Calculated properties

We ran r2SCAN ΔSCF on r2SCAN+rVV10 geometries on a C atom (in C6H6N; bonded to 2 C and N) of the adsorbed product of the step OH* + aniline → NHPh* + H2O on amorphous SiO<sub>2</sub> with 4.1 OH groups/nm² (coverage 0.69 per nm²) (remark: not checked against measurements; one small patch, and a learned potential made the glass; the surface is metastable, as it has a lower form; the product may have lower forms) and found that its C 1s binding energy minus that of C attached to N and 2 C in gas-phase C₆H₅NH₂ is 0.00 eV, its initial-state part of the C 1s shift (relative to C bonded to N and 2 C in gaseous aniline) is 0.80 eV and its final-state (screening) part of the C 1s shift (relative to C bonded to N and 2 C in gaseous aniline) is -0.80 eV.